Q: What does r2SCAN+rVV10 give for a sheet of HfSnPtS6 (space group P312) (4 layers)?
A: The electron affinity is 5.05 eV.

Task: estimate the PBEsol result for the (010) surface of BeZn3SeTe3 (space group Cm) (8.3 Å film).
Answer: electron affinity 3.32 eV

Task: estimate the PBEsol result for the (010) surface of NiYb (space group Pnma) (5.8 Å film).
Answer: electron affinity 3.25 eV

Task: estimate the HSE06 result for La$_2$OSe$_2$(100) (space group Cmc2$_1$, #36) (6.2 Å slab).
Answer: electron affinity 2.25 eV